Computed values

Q: What does GGA-PBEsol give for LiBiZr₂Se₆ (space group Pmm2)?
A: The ΔE_f is -0.83 eV atom⁻¹.

Task: estimate the MACE-MPA-0 (machine-learned potential) result for PbRu₂NbO₆ (space group P4/mmm).
Answer: ΔE_f -0.96 eV atom⁻¹

Task: estimate the r²SCAN+rVV10 result for RuPdNiSi6 (space group P3m1).
Answer: ΔE_f -0.28 eV atom⁻¹

Task: estimate the MACE-MPA-0 (machine-learned potential) result for TiWTe₈ (space group P422).
Answer: ΔE_f -0.25 eV atom⁻¹

Task: estimate the BLYP result for AgCu₅Al₂ (space group R3̄m).
Answer: ΔE_f -0.10 eV atom⁻¹

Task: estimate the GGA-PBEsol result for NaPt₃B (space group P6/mmm).
Answer: ΔE_f -0.40 eV atom⁻¹

Task: estimate the DFT-LDA result for NbRh₆Ge₆ (space group P6/mmm) (remark: doubtful: it includes the strain energy of another functional's geometry).
Answer: ΔE_f -0.38 eV atom⁻¹

Task: estimate the rSCAN result for NiAuCu₂In₂ (space group P3m1) (remark: doubtful: it includes the strain energy of another functional's geometry).
Answer: ΔE_f -0.05 eV atom⁻¹